Formula & Symmetry & Method & Volume at room temperature from a machine-learned potential including vibrational effects [Å^3/atom] \\
\hline
Rb5I3BrCl & R3m & a learned potential, at 300 K with vibrations, on a structure that the potential relaxed and DFT didn't & 44.71 \\
Sc4Hf3Os5 & P4/mmm & a learned potential, at 300 K with vibrations, on a structure that the potential relaxed and DFT didn't & 18.39 \\
Na2Mg3C6Cl8 & P-3m1 & a learned potential, at 300 K with vibrations, on a structure that the potential relaxed and DFT didn't & 19.05 \\
VBO4 & I41/amd & a learned potential, at 300 K with vibrations, on a structure that the potential relaxed and DFT didn't & 7.94 \\
NaFe2F6 & P312 & a learned potential, at 300 K with vibrations, on a structure that the potential relaxed and DFT didn't & 13.08 \\